- biaxially strained (−1.5%) clean Si(001)-(2×1), neutral S atom on Si's site, cell cross-section 2.29 nm² parallel to the surface: r2SCAN+rVV10 average S–host bond length in the topmost atomic layer 2.33 Å, average bond length between S in the second atomic layer and its host neighbors 2.38 Å, average S bond length to host neighbours, layer 3 (between dimer rows) 2.47 Å, ⟨d(S–host)⟩, layer 9 2.43 Å
- SiO2 on Si(111), Si atom (bonded to 4 O at 1.60 to 1.63 Å; 3.7 Å from the defect's centre; 1.7 Å into the amorphous SiO2 from the interface) at interstitial H (charge 0; spin moment 1 μB; 2.0 Å into the amorphous SiO2 from the interface) in a stack: HSE06 ΔSCF (remark: atoms' shifts narrowly missed their lab check; one small model of the interface; the mean of any spin-split line; a bond of the stack has broken; the frozen core made Si's shifts 12% too large in test molecules; includes this model's interface dipole) Si 2p binding energy minus its mean over interior atoms of the silicon without the defect 3.33 eV